| Compound | Space group | Case | Functional | Remark | Result |
|---|---|---|---|---|---|
| C1 Ge3 Pb1 Si3 | Pmm2 | under biaxial strain of +3.6% in the (100) plane, other dimensions fixed | GFN1-xTB (tight binding) | - | average DOS within approximately ±0.2 eV of the Fermi level 0.030 states/eV per atom; strain energy per atom 28.70 meV atom⁻¹; average in-plane normal stress (+ tensile, − compressive) 5.444 GPa |
| ZnZr3 | P63/mmc | - | SG4 | doubtful: the average over energy may be far from the value at the Fermi level itself, and can even change the other way | average DOS within approximately ±0.2 eV of the Fermi level 1.193 states/eV per atom |
| B4 Lu1 Y3 | Cm | biaxially strained by -0.8% in the (001) plane | DFT (r2SCAN) | - | average DOS within approximately ±0.2 eV of the Fermi level 0.580 states/eV per atom; strain energy per atom 1.536 meV atom⁻¹; average in-plane normal stress (+ tensile, − compressive) -1.726 GPa |
| Al1 Ga1 N2 Y6 | Fm$\bar{3}$m | shear strain of +6.75% between the [110] and [001] directions | DFT (r2SCAN) | - | average DOS within approximately ±0.2 eV of the Fermi level 0.383 states/eV per atom; strain energy per atom 20.84 meV atom⁻¹; shearing stress 4.581 GPa |
| Ag1 Al1 Ni1 Ti1 | F$\bar{4}$3m | constrained to the TiRhNiAl lattice | HSE12s | - | average DOS within approximately ±0.2 eV of the Fermi level 0.364 states/eV per atom; spin polarization ratio near the Fermi energy -18.24 %; largest local magnetic moment (spin contribution) 0.244 μ_B |
| Ni5 Pt1 | P$\bar{6}$m2 | constrained to the CoNi$_5$ lattice | DFT (LDA) | - | average DOS within approximately ±0.2 eV of the Fermi level 1.797 states/eV per atom; spin polarization ratio near the Fermi energy -76.96 %; largest local magnetic moment (spin contribution) 0.606 μ_B |
| Pt3 Se1 Te5 | R3 | - | vdW-DF-cx | doubtful | average DOS within approximately ±0.2 eV of the Fermi level 0.418 states/eV per atom |
| Al2 La1 Pt2 Sc1 | P$\bar{3}$m1 | - | rev-vdW-DF2 | - | average DOS within approximately ±0.2 eV of the Fermi level 0.722 states/eV per atom |